First-principles data

r²SCAN gives L21 ScNi2Ga a near-Fermi-level density of states (DOS, window half-width ≈ 0.2 eV) of 0.585 states/eV per atom and a Fermi-surface average of v_F of 4.847 10⁵ m/s.

GGA-PBEsol predicts that phosphorus on the antimony site (P_Sb) (site 3 of 4) in orthorhombic In3GaAl2Sb6 in Pmm2, #25 (1 in 24) has a substitutional energy of -0.32 eV.